When the gas-phase ion-pair formation e⁻ + SiMe2F → SiMeF⁺ + CH3⁻ + e⁻ is calculated with CCSD(T)//ωB97X-D3(BJ) (remark: not checked against measurements), the minimum energy thermochemically required for the reaction at 0 K is 11.11 eV.

When the gas-phase dissociative electron attachment e⁻ + InH(OEt) → InH + OEt⁻ is calculated with B2GP-PLYP-D3(BJ)//ωB97X-D3(BJ) (remark: not checked against measurements), the minimum energy thermochemically required for the reaction at 0 K is 0.24 eV.

When the gas-phase dissociative ionization e⁻ + CoH(CO)2 → Co(CO)2 + H⁺ + 2 e⁻ is calculated with B2GP-PLYP-D3(BJ)//ωB97X-D3(BJ) (remark: not checked against measurements; the double hybrid and the other functionals disagree; spin-contaminated), the minimum energy thermochemically required for the reaction at 0 K is 14.82 eV.

We ran ωB97M-V//ωB97X-D3(BJ) on the gas-phase dissociative electron attachment e⁻ + InMe2(GeH3) → InMe2 + GeH3⁻ (remark: not checked against measurements) and found that its minimum energy thermochemically required for the reaction at 0 K is 0.98 eV.

When the gas-phase dissociative electron attachment e⁻ + BH2Ph → BHPh + H⁻ is calculated with r2SCAN-D4//ωB97X-D3(BJ) (remark: not checked against measurements), the minimum energy thermochemically required for the reaction at 0 K is 3.61 eV.

When the gas-phase ion-pair formation e⁻ + W(O)Me → WO⁺ + CH3⁻ + e⁻ is calculated with CCSD(T)//ωB97X-D3(BJ) (remark: not checked against measurements), the minimum energy thermochemically required for the reaction at 0 K is 10.44 eV.

We ran r2SCAN-D4//ωB97X-D3(BJ) on the gas-phase dissociative ionization e⁻ + AlH(OtBu) → AlH + OtBu⁺ (rearranged) + 2 e⁻ (remark: not checked against measurements) and found that its minimum energy thermochemically required for the reaction at 0 K is 9.59 eV.

When the gas-phase ion-pair formation e⁻ + Te(OH)2 → Te(OH)⁺ + OH⁻ + e⁻ is calculated with B2GP-PLYP-D3(BJ)//ωB97X-D3(BJ) (remark: not checked against measurements), the minimum energy thermochemically required for the reaction at 0 K is 9.61 eV.

When the gas-phase electron–SiF₂ClBr collision process yielding the SiF₂Br⁺ fragment ion, a neutral Cl atom and 2 free electrons is calculated with r2SCAN-D4//ωB97X-D3(BJ) (remark: not checked against measurements), the minimum energy thermochemically required for the reaction at 0 K is 13.27 eV.

We ran PBE0-D3(BJ)//ωB97X-D3(BJ) on the gas-phase dissociative ionization e⁻ + WF5 → WF4⁺ + F + 2 e⁻ (remark: not checked against measurements) and found that its minimum energy thermochemically required for the reaction at 0 K is 13.50 eV.

When fragmentation of a free AgCl molecule into Ag⁺ + Cl⁻ by inelastic electron scattering is calculated with ωB97M-V//ωB97X-D3(BJ) (remark: not checked against measurements), the minimum energy thermochemically required for the reaction at 0 K is 7.00 eV.

When the gas-phase dissociative electron attachment e⁻ + BH2(PH3) → BH(PH3)⁻ + H is calculated with CCSD(T)//ωB97X-D3(BJ) (remark: not checked against measurements), the minimum energy thermochemically required for the reaction at 0 K is 3.70 eV.

We ran r2SCAN-D4//ωB97X-D3(BJ) on the gas-phase dissociative electron attachment e⁻ + AsPhCl2 → AsPhCl + Cl⁻ (remark: not checked against measurements) and found that its minimum energy thermochemically required for the reaction at 0 K is -0.42 eV.

When the polar dissociation of an isolated ScOF molecule to ScF⁺ and O⁻ by electron impact is calculated with B2GP-PLYP-D3(BJ)//ωB97X-D3(BJ) (remark: not checked against measurements), the minimum energy thermochemically required for the reaction at 0 K is 11.96 eV.

When Cl atom elimination from LuCl₂ upon gas-phase electron capture to leave the LuCl⁻ anion is calculated with ωB97M-V//ωB97X-D3(BJ) (remark: not checked against measurements), the minimum energy thermochemically required for the reaction at 0 K is 4.15 eV.

When the gas-phase dissociative ionization e⁻ + W(O)Me2 → W(O)Me + CH3⁺ + 2 e⁻ is calculated with ωB97M-V//ωB97X-D3(BJ) (remark: not checked against measurements; a ground state's spin is unsure), the minimum energy thermochemically required for the reaction at 0 K is 13.05 eV.

We ran r2SCAN-D4//ωB97X-D3(BJ) on loss of neutral Pd(OAc) on electron ionization of gaseous Pd(OAc)₂ to leave a rearranged OAc⁺ cation and 2 free electrons (remark: not checked against measurements) and found that its minimum energy thermochemically required for the reaction at 0 K is 11.56 eV.

We ran B2GP-PLYP-D3(BJ)//ωB97X-D3(BJ) on the gas-phase dissociative ionization e⁻ + tBuNH2 → CH3C(CH2)(CH3)NH2 + H⁺ + 2 e⁻ (parent molecule: tert-butylamine) (remark: this method's mean absolute error is over its lab check's limit) and found that its minimum energy thermochemically required for the reaction at 0 K is 17.81 eV.

We ran B2GP-PLYP-D3(BJ)//ωB97X-D3(BJ) on the gas-phase dissociative ionization e⁻ + MoOCl(OMe) → MoOCl⁺ + OCH3 + 2 e⁻ (remark: not checked against measurements) and found that its minimum energy thermochemically required for the reaction at 0 K is 12.42 eV.

We ran r2SCAN-D4//ωB97X-D3(BJ) on the gas-phase dissociative ionization e⁻ + Al(NEtMe2) → Al⁺ + NEtMe2 + 2 e⁻ (remark: not checked against measurements) and found that its minimum energy thermochemically required for the reaction at 0 K is 6.88 eV.

When the gas-phase dissociative ionization e⁻ + TiCp2Me → TiCp2⁺ + CH3 + 2 e⁻ is calculated with PBE0-D3(BJ)//ωB97X-D3(BJ) (remark: not checked against measurements), the minimum energy thermochemically required for the reaction at 0 K is 7.80 eV.

When the gas-phase dissociative ionization e⁻ + SnCl2Br2 → SnClBr2⁺ + Cl + 2 e⁻ is calculated with PBE0-D3(BJ)//ωB97X-D3(BJ) (remark: not checked against measurements), the minimum energy thermochemically required for the reaction at 0 K is 11.82 eV.

We ran PBE0-D3(BJ)//ωB97X-D3(BJ) on the gas-phase dissociative ionization e⁻ + MoMeF5 → MoMeF4 + F⁺ + 2 e⁻ (remark: not checked against measurements) and found that its minimum energy thermochemically required for the reaction at 0 K is 20.56 eV.

When the gas-phase dissociative electron attachment e⁻ + ZnCl(NEt2) → Zn(NEt2)⁻ + Cl is calculated with B2GP-PLYP-D3(BJ)//ωB97X-D3(BJ) (remark: not checked against measurements), the minimum energy thermochemically required for the reaction at 0 K is 3.33 eV.